formula & system & method & remark & result \\
\hline
perovskite SrTiO3 with 3 Sn for Ti in 8 formula units & one quasi-random cell, stress-free, space group P1 & r2SCAN+rVV10 & not checked against measurements & calculated bandgap 2.6 eV \\
polar orthorhombic Hf$_{0.5}$Zr$_{0.5}$O$_{2}$ whose cation sites are 6.25% Y and 3.12% Ge, with 1.56% of the O sites vacant to compensate & stress-free, one quasi-random Zr15Hf14Y2GeO63 cell & HSE06 on r2SCAN+rVV10 geometries & not checked against measurements & calculated bandgap (counting any defect levels) 5.2 eV \\
Sr$_{4}$Ti$_{3}$O$_{10}$ in the Ruddlesden-Popper structure with 1 substitutional Hf on the Ti sublattice per 2-formula-unit cell & stress-free, space group C2/m & DD-PBE0 on r2SCAN+rVV10 geometries & not checked against measurements & calculated bandgap 3.6 eV \\
polar orthorhombic HfO$_{2}$ whose cation sites are 6.25% La and 6.25% Al, with 3.12% of the O sites vacant to compensate & stress-free, one quasi-random Hf28La2Al2O62 cell, lowest unconstrained path found for polarization reversal in 32 formula units & HSE06 on r2SCAN+rVV10 geometries & the polar phase is strongly distorted & calculated bandgap (at the transition state) 5.1 eV \\
layered Ruddlesden-Popper perovskite Sr$_{2}$TiO$_{4}$ & (001) film at +3% biaxial strain, space group Aea2 & DFT (PBEsol) & not checked against measurements; functionals give different space groups & calculated bandgap 2.1 eV \\
polar orthorhombic (Pca21) HfO2 with Si on 6.25% of the cation sites, with the dopants filling adjacent cation planes in turn, normal to the polar phase's c axis & stress-free, Hf30Si2O64 cell & HSE06 hybrid DFT & not checked against measurements & calculated bandgap (counting any defect levels) 6.1 eV \\
polar orthorhombic (Pca21) Hf0.5Zr0.5O2 & (111) film at -2% biaxial strain, one quasi-random Hf16Zr16O64 cell, uniform polarization reversal with oxygen crossing the cation planes, through Pbcm & HSE06 on r2SCAN+rVV10 geometries & - & calculated bandgap (at the transition state) 5.8 eV \\
polar orthorhombic (Pca21) Hf$_{0.5}$Zr$_{0.5}$O$_{2}$ with Nb on 6.25% of the cation sites and N on 3.12% of the anion sites & stress-free, one quasi-random Hf15Zr15Nb2O62N2 cell, uniform polarization reversal with the polar and spacer layers swapping roles & HSE06 on r2SCAN+rVV10 geometries & another path to the same state is lower & calculated bandgap (at the transition state) 4.8 eV \\
wurtzite Ga0.75Sc0.25N with Al on 50% of the cation sites & stress-free, one quasi-random Al24Sc12Ga12N48 cell, uniform polarization reversal through the layered hexagonal structure & HSE06 on r2SCAN+rVV10 geometries & - & calculated bandgap (at the transition state) 3.3 eV \\
tetragonal (P42/nmc) HfO2 with Sm on 12.5% of the cation sites and compensating vacancies on 3.12% of the O sites & stress-free, one quasi-random Hf28Sm4O62 cell & HSE06 on r2SCAN+rVV10 geometries & not checked against measurements; the tetragonal cell is distorted, and is tetragonal only on average; nearer to cubic than to tetragonal; 4f levels left out & calculated bandgap (counting any defect levels) 6.0 eV \\
anatase TiO$_{2}$ co-doped with 1 La substituting for Ti and 1 interstitial H per 16 formula units & lowest arrangement found, stress-free, space group Pm & DD-PBE0 on r2SCAN+rVV10 geometries & not checked against measurements & calculated bandgap 3.5 eV \\
rutile TiO2 with 1 Ga for Ti and 1 interstitial Li in 8 formula units & lowest arrangement found, stress-free, space group P-1 & r2SCAN+rVV10 & not checked against measurements & calculated bandgap 2.5 eV \\
the 180° domain wall on (31-40) in wurtzite CuI & an IDB* with a kink every 3½ cells, whose step moves those kinks, at +3% biaxial strain across the polar axis & r2SCAN+rVV10 & not checked against measurements; small changes of the gap are unreliable & calculated bandgap (of a single domain, on the supercell's k-mesh) 1.7 eV; calculated bandgap (with the walls, on the supercell's k-mesh) 1.6 eV; VBM shift relative to a single domain -0.03 eV; E$_{c}$ − E$_{c}$(single domain) -0.05 eV \\
wurtzite GaN co-doped with Zn (12.5% of cation sites) and Si (12.5% of cation sites) & stress-free, one quasi-random Ga36Zn6Si6N48 cell & HSE06 hybrid DFT & this method missed its lab check & calculated bandgap (counting any defect levels) 2.6 eV \\
vacancy-compensated Sr-doped ZrO$_{2}$ (monoclinic, P21/c) with 3.12% Sr on cation sites and 1.56% vacancies on O sites & clamped to the polar phase's (001) plane at -3% biaxial strain, in its own lowest orientation, one quasi-random Zr31SrO63 cell & HSE06 on r2SCAN+rVV10 geometries & not checked against measurements & calculated bandgap (counting any defect levels) 5.3 eV \\
indium-doped zinc blende AlN, 4.17 at.% on the cation sublattice & stress-free, one quasi-random Al46In2N48 cell & r2SCAN meta-GGA & the same calculation in HSE06 missed its lab check & calculated bandgap (counting any defect levels) 3.9 eV \\
ZrO$_{2}$:Ge (12.5 cat%) in the monoclinic P21/c phase & stress-free, one quasi-random Zr28Ge4O64 cell & HSE06 hybrid DFT & not checked against measurements; the monoclinic phase is strongly distorted & calculated bandgap (counting any defect levels) 5.2 eV \\
Hf$_{0.5}$Zr$_{0.5}$O$_{2}$:Sn (18.8 cat%) in the monoclinic P21/c phase & stress-free, one quasi-random Hf13Zr13Sn6O64 cell & HSE06 hybrid DFT & not checked against measurements & calculated bandgap (counting any defect levels) 5.1 eV \\
Te:HfO$_{2}$ in the antipolar Pbca phase, 12.5 cation% Te & stress-free, one quasi-random Hf28Te4O64 cell & DFT (PBEsol) & not checked against measurements & calculated bandgap (counting any defect levels) 3.1 eV \\
monolayer H-WSTe (Te-W-S from bottom to top) on monolayer WSe$_{2}$ with AbA CaC stacking & sites lettered from the bottom, anions in capitals, strained to a common lattice & HSE06 on r2SCAN+rVV10 geometries & not checked against measurements & calculated bandgap 1.2 eV \\
layered hexagonal (held flat) AlN with Mg on 25% of the cation sites and Ta on 12.5% of the cation sites & clamped to the wurtzite phase's (0001) plane at -2% biaxial strain, one quasi-random Al30Mg12Ta6N48 cell & DFT-LDA & the same calculation in HSE06 missed its lab check & calculated bandgap (counting any defect levels) 0.6 eV \\
rock salt AlN with In on 16.7% of the cation sites & stress-free, one quasi-random Al40In8N48 cell & DFT (PBEsol) & the same calculation in HSE06 missed its lab check & calculated bandgap (counting any defect levels) 3.4 eV \\
180° wall between polar domains on the (11$\bar{2}$0) plane of wurtzite ZnO & the armchair inversion boundary & r2SCAN+rVV10 & not checked against measurements; small changes of the gap are unreliable & calculated bandgap (of a single domain, on the supercell's k-mesh) 1.2 eV; calculated bandgap (with the walls, on the supercell's k-mesh) 1.2 eV; VBM shift relative to a single domain 0.03 eV; E$_{c}$ − E$_{c}$(single domain) 0.03 eV \\
wurtzite GaN with 8.33% Lu on the cation sublattice & (0001) film at +2% biaxial strain, one quasi-random Ga44Lu4N48 cell & DFT-LDA & the same calculation in HSE06 missed its lab check & calculated bandgap (counting any defect levels) 1.9 eV \\
polar orthorhombic (Pca21) Hf$_{0.5}$Zr$_{0.5}$O$_{2}$ with Ga on 6.25% of the cation sites and compensating vacancies on 1.56% of the O sites & (111) film at +2% biaxial strain, one quasi-random Hf15Zr15Ga2O63 cell, uniform polarization reversal with the polar and spacer layers swapping roles & HSE06 on r2SCAN+rVV10 geometries & - & calculated bandgap (at the transition state) 5.3 eV \\
perovskite (SrTiO$_{3}$)_8 cell with N occupying 2 of the O positions and 1 more left vacant & lowest arrangement found, stress-free, space group Pm & HSE06 on r2SCAN+rVV10 geometries & not checked against measurements & calculated bandgap 2.7 eV \\
tetragonal P42/nmc Hf$_{0.5}$Zr$_{0.5}$O$_{2}$ with Lu substituting 6.25% of the cation sites and charge-compensating vacancies on 1.56% of the O sites & clamped to the polar phase's (111) plane at +2% biaxial strain, in its own lowest orientation, one quasi-random Hf15Zr15Lu2O63 cell & DFT (PBEsol) & not checked against measurements; the tetragonal cell is distorted, and is tetragonal only on average & calculated bandgap (counting any defect levels) 4.0 eV \\
polar orthorhombic (Pca21) HfO$_{2}$ with Lu on 6.25% of the cation sites and compensating vacancies on 1.56% of the O sites & stress-free, one quasi-random Hf30Lu2O63 cell, uniform polarization reversal with the polar and spacer layers swapping roles & HSE06 on r2SCAN+rVV10 geometries & another path to the same state is lower & calculated bandgap (at the transition state) 5.2 eV \\
rocksalt MgO with 1 Mg replaced by Be in a supercell of 16 formula units & (111) film clamped to the lattice of NbN, space group Cm & HSE06 on r2SCAN+rVV10 geometries & not checked against measurements & calculated bandgap 5.3 eV \\
Y,Nb co-doped antipolar orthorhombic Pbca ZrO$_{2}$ with 6.25% Y and 6.25% Nb on the cation sites & stress-free, one quasi-random Zr28Y2Nb2O64 cell & DFT-LDA & not checked against measurements & calculated bandgap (counting any defect levels) 3.2 eV \\
perovskite SrTiO$_{3}$ with 3 Sr replaced by Ba in a supercell of 4 formula units & lowest arrangement found, (001) film at 0% biaxial strain, space group Pm & DD-PBE0 on r2SCAN+rVV10 geometries & not checked against measurements; for one orientation of the dopants & calculated bandgap 3.7 eV \\
polar orthorhombic HfO$_{2}$ with Ce substituting for 6.25% of the cations & (111) film at -1% biaxial strain, one quasi-random Hf30Ce2O64 cell & r2SCAN meta-GGA & not checked against measurements & calculated bandgap (counting any defect levels) 2.4 eV \\